cubic boron arsenide, titanium interstitial (Ti$_{\mathrm{i}}$), within the relaxation time approximation at 300 K, 1 × 10^20 defects per cm^3, each with charge +1 and 3 unpaired electrons, no scattering by free carriers | PBEsol (partly with r2SCAN force constants) + T-matrix and Boltzmann transport (remark: the same calculation in r2SCAN missed its lab check on dopants that give free carriers; leaves out scattering by the defect's spin or reorientation) | frequency below which phonons carry 50% of the heat: 2.0 THz | phonon mean free path at 50% cumulative thermal conductivity: 780 nm
wurtzite GaN [P63mc], La on Ga's site, charge +1, 1 unpaired electron, no free-carrier scattering, 1e20 defects/cm³, 300 K, relaxation-time approximation | r2SCAN + T-matrix and Boltzmann transport (remark: this method missed its lab check on dopants that give free carriers; the defect's scattering is probably a little low; leaves out scattering by the defect's spin or reorientation; rough, as its electronic state depends on the k-points; sensitive to a small gap between the defect's levels) | frequency below which phonons carry 50% of the heat: 4.1 THz | phonon mean free path at 50% cumulative thermal conductivity: 110 nm
zinc-blende BP [F-43m], H on P's site, charge -1, 1 unpaired electron, H relaxed off the site, no free-carrier scattering, 1e20 defects/cm³, 300 K, relaxation-time approximation | HSE06 (partly with r2SCAN force constants) + T-matrix and Boltzmann transport (remark: the same calculation in r2SCAN missed its lab check on dopants that give free carriers; leaves out scattering by the defect's spin or reorientation; from a small supercell, whose images affect the defect strongly) | frequency below which phonons carry 50% of the heat: 3.2 THz | phonon mean free path at 50% cumulative thermal conductivity: 750 nm
MgO [Fm-3m], Re on Mg's site, charge +2, 3 unpaired electrons, no free-carrier scattering, 1e20 defects/cm³, 300 K, relaxation-time approximation | PBEsol (partly with r2SCAN force constants) + T-matrix and Boltzmann transport (remark: the same calculation in r2SCAN missed its lab check on dopants that give free carriers; the defect's scattering is probably a little low; leaves out scattering by the defect's spin or reorientation) | frequency below which phonons carry 50% of the heat: 6.9 THz | phonon mean free path at 50% cumulative thermal conductivity: 19 nm
c-indium oxide, gadolinium substitutional on indium (Gd$_{\mathrm{In}}$), In site with C2 symmetry, neutral charge state, defect concentration 1×10²⁰ cm⁻³, T = 300 K, RTA | PBEsol (partly with r2SCAN force constants) + T-matrix and Boltzmann transport (remark: the same calculation in r2SCAN missed its lab check) | frequency below which phonons carry 50% of the heat: 1.5 THz | phonon mean free path at 50% cumulative thermal conductivity: 130 nm
zinc-blende GaP [F-43m], Cr on Ga's site, charge -1, 4 unpaired electrons, no free-carrier scattering, 1e20 defects/cm³, 300 K, relaxation-time approximation | r2SCAN + T-matrix and Boltzmann transport (remark: this method missed its lab check on dopants that give free carriers; the defect's scattering is probably a little low; leaves out scattering by the defect's spin or reorientation; rough, as its electronic state depends on the k-points) | frequency below which phonons carry 50% of the heat: 2.9 THz | phonon mean free path at 50% cumulative thermal conductivity: 63 nm
wurtzite aluminum nitride [P6$_3$mc], palladium substitutional on aluminum (Pd$_{\mathrm{Al}}$), charge state -3, free-carrier scattering neglected, defect concentration 1 × 10²⁰ cm⁻³, T = 300 K, RTA | PBEsol (partly with r2SCAN force constants) + T-matrix and Boltzmann transport (remark: the same calculation in r2SCAN missed its lab check on dopants that give free carriers; the defect's scattering is probably a little low; from a small supercell, whose images affect the defect strongly; rough, as an atom is too loosely held to be harmonic) | frequency below which phonons carry 50% of the heat: 3.9 THz | phonon mean free path at 50% cumulative thermal conductivity: 140 nm
wurtzite BeO [P63mc], interstitial B, charge +3, no free-carrier scattering, 1e20 defects/cm³, 300 K, relaxation-time approximation | PBEsol (partly with r2SCAN force constants) + T-matrix and Boltzmann transport (remark: the same calculation in r2SCAN missed its lab check on dopants that give free carriers; the defect's scattering is probably a little low) | frequency below which phonons carry 50% of the heat: 6.1 THz | phonon mean free path at 50% cumulative thermal conductivity: 77 nm